We ran PET-MAD-S 1.6 (machine-learned potential) on strontium metaphosphate [#162] (remark: without LO-TO splitting) and found that its maximum zone-center phonon frequency (no LO-TO splitting) is 928 cm⁻¹.
When SrHfP2O8 [P-3m1] is calculated with r2SCAN meta-GGA (remark: without LO-TO splitting), the maximum zone-center phonon frequency (no LO-TO splitting) is 1218 cm⁻¹.
We ran PET-OMat-S (machine-learned potential) on SbAlB2P4 [Pm] (on the lattice of GaAlB2P4) (remark: without LO-TO splitting) and found that its maximum zone-center phonon frequency (no LO-TO splitting) is 716 cm⁻¹.
We ran PET-OMat-S (machine-learned potential) on YSc3In2N6 [#156] ((10-10) plane strained biaxially by +4.5%, remaining dimensions unchanged) (remark: without LO-TO splitting) and found that its maximum zone-center phonon frequency (no LO-TO splitting) is 543 cm⁻¹.
We ran optPBE-vdW on Pt2AuAl [#123] (remark: without LO-TO splitting) and found that its maximum zone-center phonon frequency (no LO-TO splitting) is 186 cm⁻¹.
When silver aluminium diselenide [#156] is calculated with HSE06 hybrid DFT (remark: without LO-TO splitting), the maximum zone-center phonon frequency (no LO-TO splitting) is 368 cm⁻¹.
When ordered Cd0.625Hg0.125Zn0.25Se [#156] is calculated with PET-OMAD-S (machine-learned potential) (remark: without LO-TO splitting), the maximum zone-center phonon frequency (no LO-TO splitting) is 219 cm⁻¹.
When MgZn2As2 [P-3m1] (on the lattice of MgZn2P2) is calculated with DFT (PBEsol) (remark: without LO-TO splitting), the maximum zone-center phonon frequency (no LO-TO splitting) is 269 cm⁻¹.
When TaAu6Al [#123] (in the unit cell of TaPt6Al) is calculated with EAM (force field) (remark: without LO-TO splitting), the maximum zone-center phonon frequency (no LO-TO splitting) is 268 cm⁻¹.
We ran DFT (PBEsol) on Sr2SbSnBi [#11] (remark: without LO-TO splitting) and found that its maximum zone-center phonon frequency (no LO-TO splitting) is 141 cm⁻¹.
We ran r2SCAN meta-GGA on ScNbFe4 [#216] (remark: without LO-TO splitting) and found that its maximum zone-center phonon frequency (no LO-TO splitting) is 366 cm⁻¹.
When CaCuTeF [#129] is calculated with PBEsol+SOC (remark: without LO-TO splitting), the maximum zone-center phonon frequency (no LO-TO splitting) is 285 cm⁻¹.
When Be3ZnSe4 [P-43m] (at 5 GPa) is calculated with PET-OMat-S (machine-learned potential) (remark: without LO-TO splitting), the maximum zone-center phonon frequency (no LO-TO splitting) is 580 cm⁻¹.
We ran DFT (PBEsol) on ordered Cd0.75Zn0.25S0.25Te0.75 [#160] (-1.5% (11-20) biaxial strain) (remark: without LO-TO splitting) and found that its maximum zone-center phonon frequency (no LO-TO splitting) is 274 cm⁻¹.
We ran MACE-MPA-0 (machine-learned potential) on MnFe2Pt [#166] (remark: not the ground state; without LO-TO splitting) and found that its maximum zone-center phonon frequency (no LO-TO splitting) is 199 cm⁻¹.
When InGa5P6 [#25] is calculated with r2SCAN meta-GGA (remark: without LO-TO splitting), the maximum zone-center phonon frequency (no LO-TO splitting) is 387 cm⁻¹.
When YScCuAg [P4mm] is calculated with DFT (PBEsol) (remark: without LO-TO splitting), the maximum zone-center phonon frequency (no LO-TO splitting) is 211 cm⁻¹.
When La2SeF2Cl2 [#166] (-2.4% uniaxial strain parallel to [1-100]) is calculated with rVV10 (remark: without LO-TO splitting), the maximum zone-center phonon frequency (no LO-TO splitting) is 333 cm⁻¹.
When CrMn2Ni [#225] is calculated with DFT (PBEsol) (remark: doubtful; without LO-TO splitting), the maximum zone-center phonon frequency (no LO-TO splitting) is 259 cm⁻¹.
We ran r2SCAN meta-GGA on CaLa2ZrO6 [#146] (remark: without LO-TO splitting) and found that its maximum zone-center phonon frequency (no LO-TO splitting) is 651 cm⁻¹.
When trinickel aluminide [#225] is calculated with SevenNet-0 (machine-learned potential) (remark: without LO-TO splitting), the maximum zone-center phonon frequency (no LO-TO splitting) is 306 cm⁻¹.
When AgAlSiO4 [#82] is calculated with DFT (PBEsol) (remark: without LO-TO splitting), the maximum zone-center phonon frequency (no LO-TO splitting) is 936 cm⁻¹.
We ran HSE06 hybrid DFT on Ba2Ag2SeTeF2 [#99] ((100) plane strained biaxially by +3%, remaining dimensions unchanged) (remark: without LO-TO splitting) and found that its maximum zone-center phonon frequency (no LO-TO splitting) is 235 cm⁻¹.
We ran DFT (PBEsol) on HfZr3C2N2 [Cmmm] (remark: without LO-TO splitting) and found that its maximum zone-center phonon frequency (no LO-TO splitting) is 663 cm⁻¹.